clean TiN(100), reaction Ru(acac)2(CO)2 → C12H13O6Ru* + H* (by C-H scission, with the H going to the surface's N; Ru(acac)2(CO)2 = bis(acetylacetonato)dicarbonylruthenium) at a full inhibitor layer of butanethiol (bound by BuSH → C4H9S* + ½ H2; 5.6 per nm²), less one molecule per cell,, in-plane cell area 1.78 nm², pressure of the gas 10 Pa / transition-state theory on rev-vdW-DF2//r²SCAN+rVV10 (remark: not checked against measurements; from a constrained structure, not a true saddle; its electronic state is in doubt; the reference layer relaxed to a lower form; with estimated vibrations) / log k (base 10, k in s⁻¹) for the surface reaction from the adsorbed state at 250 °C -36.2
bare W(110), reaction [C4H9S]* + MoO2(acac)2 → acac* + [C4H9S]MoO2(acac) (MoO2(acac)2 = bis(acetylacetonato)dioxomolybdenum) at a full inhibitor layer of butanethiol (bound by BuSH → C4H9S* + ½ H2; 6.1 per nm²), 1.48 nm² cell, gas at 10 Pa / transition-state theory on optB88-vdW//r²SCAN+rVV10 (remark: not checked against measurements; from a constrained structure, not a true saddle; its electronic state is in doubt; with estimated vibrations) / log k (base 10, k in s⁻¹) for the surface reaction from the adsorbed state at 250 °C -72.1
non-crystalline HfO2 with 6.7 surface OH groups per square nanometer, reaction [C4H7O2]* + HfCl4 → Cl* + [C4H7O2]HfCl3* at a full inhibitor layer of butanoic acid (bound by nPrCOOH + OH* → C4H7O2* + H2O; 5.0 per nm²), in-plane cell area 1.19 nm², pressure of the gas 10 Pa / transition-state theory on optB88-vdW//r²SCAN+rVV10 (remark: not checked against measurements; a higher saddle may lie on the way; an unconfirmed saddle; one patch of a glass that a learned potential made; with estimated vibrations) / log k (base 10, k in s⁻¹) for the surface reaction from the adsorbed state at 250 °C 5.1
bare Cu(111), reaction [CH3S]* + Ru(tmm)(CO)3 → [CH3S]Ru(tmm)(CO)2* + CO (Ru(tmm)(CO)3 = tricarbonyl(trimethylenemethane)ruthenium) at a full inhibitor layer of methanethiol (bound by MeSH → CH3S* + ½ H2; 6.1 per nm²), less one molecule per cell,, 1.48 nm² cell, gas at 10 Pa / transition-state theory on rev-vdW-DF2//r²SCAN+rVV10 (remark: not checked against measurements; an unconfirmed saddle; with estimated vibrations) / log k (base 10, k in s⁻¹) for the surface reaction from the adsorbed state at 250 °C -4.4 / log10 γ (γ = reaction probability per collision) at 250 °C -16.2
methylated a-SiO2 (SiOCH model) with 2.8 Si-CH3 and 1.4 OH per nm², reaction [C4H9O3P]H* + Ru(EtCp)(dmpd) → [C4H9O3P]Ru(EtCp)* + Hdmpd (Ru(EtCp)(dmpd) = (2,4-dimethylpentadienyl)(ethylcyclopentadienyl)ruthenium) at a full inhibitor layer of butylphosphonic acid (bound by BuPO3H2 + OH* → PC4H10O3* + H2O; 0.7 per nm²), in-plane cell area 1.45 nm², pressure of the gas 10 Pa / transition-state theory on ωB97M-V//r²SCAN+rVV10 (remark: not checked against measurements; from a constrained structure, not a true saddle; one patch of a glass that a learned potential made; the slab may have a lower form; the top may be a constrained point on the way into the layer; with estimated vibrations) / log k (base 10, k in s⁻¹) for the surface reaction from the adsorbed state at 250 °C -2.5 / log10 of the backward rate constant (s⁻¹) at 250 °C 3.7 / log10 γ (γ = reaction probability per collision) at 250 °C -13.2
Ru(0001), with a quarter layer of O in hcp hollows (2×2), reaction Ru(EtCp)2 → C14H17Ru* + H* (by C-H scission, with the H going to the surface's O; Ru(EtCp)2 = bis(ethylcyclopentadienyl)ruthenium) at a full inhibitor layer of aniline (bound by aniline → C6H6N* + ½ H2; 4.0 per nm²), less one molecule per cell,, 1.76 nm² cell, gas at 10 Pa / transition-state theory on rev-vdW-DF2//r²SCAN+rVV10 (remark: not checked against measurements; an unconfirmed saddle; with estimated vibrations) / log k (base 10, k in s⁻¹) for the surface reaction from the adsorbed state at 250 °C 4.0